## bare Ge(100), with buckled dimers (p(2×2)), reaction ZnEt2 → ZnEt* + Et* (dissociative adsorption), 1.28 nm² cell
r²SCAN+rVV10 results
ΔE_ZPE of adsorption, prior to reaction: -0.03 eV
ΔE_ZPE of the product state, referenced to the separated reactants: 0.04 eV

## monoclinic ZrO₂(1̄11) hydroxylated to 4.5 bridging OH/nm², reaction O-H* + HfCp(NMe2)3 → O-Hf(C5H5)(NMe2)2* + HNMe2 (first ligand exchange), 1.33 nm² surface cell
r²SCAN+rVV10 results
remark: includes a rearrangement of the surface
ΔE_ZPE for reactant adsorption before reaction: 0.00 eV

## hydroxylated α-Al2O3(0001), with 15.3 bridging OH per nm², reaction O-AlMe(OiPr)* + O3 → O-Al(OiPr)(CH2-OOOH)* (oxidant's insertion; following O-H* + AlMe2(OiPr) → O-AlMe(OiPr)* + CH4; the grafted Al is bonded to one O and one OH of the surface), 1.37 nm² cell
r²SCAN+rVV10 results
remark: an electron probably moves on adsorption; its electronic state is in doubt; the surface has already gained unpaired spins
ΔE_ZPE of adsorption, prior to reaction: -0.02 eV

## clean GaP(001)-(2×4) with surface heterodimers, reaction In(CH3)3(g) → In(CH3)2* + CH3* (dissociative adsorption; In(CH3)2 goes to the P atom and CH3 to the Ga atom) at the two atoms of one dimer (bare Ga and bare P), surface cell area 2.36 nm²
r²SCAN+rVV10 results
ΔE_ZPE of adsorption, prior to reaction: 0.03 eV

## 2×2 Al-adatom reconstruction of clean AlN(0001), reaction Si2H6(g) → SiH3* + SiH3* (dissociative adsorption; SiH3 goes to the Al adatom and SiH3 to the Al rest atom) at an adatom and the nearest rest atom (bare Al and bare Al), 1.00 nm² surface cell
r²SCAN+rVV10 results
ΔE_ZPE for reactant adsorption before reaction: 0.02 eV

## bare zinc-blende ZnS(110), etch step SF6(g) → F and SF5, at the surface (SF6 breaking its S-F bond), 1.22 nm² cell
r²SCAN+rVV10 results
zero-point vibrational energy correction to the adsorption energy before reaction: 0.01 eV

## alpha-AlF₃ (011̄2), 5-fold coordinated site, ligand transfer F* + HI → I* + HF, which hands I to a top Al atom (originally bonded to 5 F), surface unit cell of 1.92 nm²
r²SCAN+rVV10 results
zero-point vibrational energy correction to the adsorption energy before reaction: 0.05 eV
change in zero-point energy from the separated reactants to the separated products: 0.05 eV

## SnO₂ (rutile, P4₂/mnm, clean (110) surface), ligand transfer O* + Htfac → O-H* + tfac* (tfac = trifluoroacetylacetonate), which hands tfac to a top Sn atom (originally bonded to 5 O), surface unit cell of 1.29 nm²
r²SCAN+rVV10 results
remark: sensitive to the slab's thickness
zero-point vibrational energy correction to the adsorption energy before reaction: 0.01 eV
zero-point contribution to the reaction energy, referenced to the separated reactants and taken to the product: 0.00 eV

## α-cristobalite SiO2(101) with 4.9 single silanols per nm², reaction Ga-O-H* + SiCl4 → Ga-O-SiCl3* + HCl (next cycle's ligand exchange; following O-H* + GaMe3 → O-GaMe2* + CH4 and then O-GaMe2* + H2O → O-GaMe(OH)* + CH4 and then O-GaMe(OH)* + H2O → O-Ga(OH)2* + CH4; the grafted Ga is bonded to one O and one OH of the surface), 1.63 nm² cell
r²SCAN+rVV10 results
remark: the starting surface has a lower form
ΔE_ZPE for reactant adsorption before reaction: 0.01 eV
zero-point vibrational energy (ZPVE) correction to the energy of reaction, from separated reactants to separated products: -0.10 eV

## anatase TiO₂(001) without adsorbates, etch step COF2(g) → COF (on 1 O and 1 Ti) + F (on 1 Ti) (COF2 breaking its C-F bond), surface unit cell of 1.28 nm²
r²SCAN+rVV10 results
remark: the adsorbed state is a chemically bound adduct; the path starts from an adduct; the surface is metastable, as it has a lower form
zero-point vibrational energy correction to the adsorption energy before reaction: 0.07 eV

## NH₂/NH-terminated β-Si₃N₄(0001) (6.0 and 6.0 nm⁻², respectively), etch step (*N)2SiF2 + HCl(g) → (*N)SiClF2 + *NH (HCl breaking the Si-N back bond; once the site has reacted with 1 HF; the site also has a dative bond to *NH2), surface unit cell of 1.50 nm²
r²SCAN+rVV10 results
remark: a proton is already shared or passed in the adsorbed state
zero-point vibrational energy correction to the adsorption energy before reaction: 0.14 eV

## Si(100)-(2×1), with one H on each dimer atom, reaction Si-H* + Mn(iPr-amd)2 → Si-Mn(iPr-amd)* + HiPr-amd (ligand exchange on a hydrogen-ended surface; iPr-amd = N,N'-diisopropylacetamidinato), 1.18 nm² cell
r²SCAN+rVV10 results
ΔE_ZPE of adsorption, prior to reaction: -0.01 eV
zero-point correction to ΔE_rxn, from the separated reactants to the separated products: 0.13 eV